1. Au3Bi5Sb [P31m]: PET-OMat-S (machine-learned potential) bulk modulus K 59 GPa